Computed values

orthorhombic GaAl2P3 in Imm2 was studied in DFT-HSE06, where its mean atomic volume equals 20 Å3/atom.